Formula & Symmetry & Case & Theory & Remark & Excess energy per unit surface area vs. the bulk and free H$_{2}$ molecules [J m⁻²] \\
\hline
ordered Si$_{0.5}$Ge$_{0.5}$(100) surface & Iba2 & 10.2 Å film, hydrogen-capped & PBE & doubtful: it includes the strain energy of another functional's geometry & 0.210 \\
wurtzite SnC & P63mc & (10-10) surface, 12.3 Å film, hydrogen-capped & PW91 & doubtful: it includes the strain energy of another functional's geometry & -0.305 \\
ordered Sn$_{0.25}$Si$_{0.75}$(11-20) surface & P3m1 & 10.0 Å film, hydrogen-capped & PBEsol & - & 0.118 \\
ordered Sn$_{0.25}$Si$_{0.25}$Ge$_{0.5}$(11-20) surface & R3m & 4.1 Å film, hydrogen-capped & PBEsol & - & 0.252 \\
Si(001) surface & - & 10.9 Å film, hydrogen-capped & PBEsol & - & 0.491 \\
ordered Si$_{0.5}$Ge$_{0.25}$Sn$_{0.25}$(11-20) surface & P3m1 & 6.2 Å film, hydrogen-capped & LDA & doubtful: it includes the strain energy of another functional's geometry & 0.168 \\
4H-Ge(0001) surface & P6$_{3}$/mmc & 6.7 Å film, hydrogen-capped & PBEsol & - & 0.288 \\
Ge$_{5}$Si(010) surface & Imm2 & 18.2 Å film, hydrogen-capped & r²SCAN & doubtful: it includes the strain energy of another functional's geometry & 0.357 \\
3C-SiC(110) surface & - & 12.3 Å film, hydrogen-capped & PBE & - & -0.176 \\
Sn3Ge & P3m1 & (11-20) surface, 9.1 Å film, hydrogen-capped & PBE+D3(BJ) & - & 0.550 \\
Si$_{3}$GeSn$_{2}$(11-20) surface & P3m1 & 4.1 Å film, hydrogen-capped & PBE+D3 & doubtful: it includes the strain energy of another functional's geometry & 0.298 \\
SnGe3 & R3m & (11-20) surface, 8.5 Å film, hydrogen-capped & LDA & doubtful: it includes the strain energy of another functional's geometry & 0.295 \\
SnSi$_{5}$(010) surface & Imm2 & 11.9 Å film, hydrogen-capped & LDA & doubtful: it includes the strain energy of another functional's geometry & 0.062 \\
GeSi3 & Fmm2 & (100) surface, 9.7 Å film, hydrogen-capped & PBEsol & - & 0.245 \\
GeSi$_{5}$(010) surface & Imm2 & 11.6 Å film, hydrogen-capped & WC & doubtful: it includes the strain energy of another functional's geometry & 0.114 \\
diamond (C) & - & (111) facet, 6.2 Å film, hydrogen-capped & PBEsol & - & -0.919 \\
GeSi$_{2}$(001) surface & C2/m & 11.5 Å film, hydrogen-capped & PET-OMat-S (machine-learned potential) & - & 0.128 \\
alpha-Sn(110) surface & Fd-3m & 4.6 Å film, hydrogen-capped & PBEsol & - & 0.453 \\
SiSn & Pmma & (001) surface, 18.3 Å film, hydrogen-capped & r²SCAN & - & 0.928 \\
ordered Ge$_{0.125}$Si$_{0.875}$(010) surface & Cmm2 & 9.5 Å film, hydrogen-capped & LDA & doubtful: it includes the strain energy of another functional's geometry & 0.235 \\
SnSi2Ge3 & Imm2 & (010) surface, 6.1 Å film, hydrogen-capped & PBE & - & 0.208 \\
Ge3Si & R3m & (11-20) surface, 6.0 Å film, hydrogen-capped & PBEsol & - & 0.309 \\
ordered Sn$_{0.5}$Ge$_{0.5}$(11-20) surface & R-3m & 6.5 Å film, hydrogen-capped & LDA & doubtful: it includes the strain energy of another functional's geometry & 0.264 \\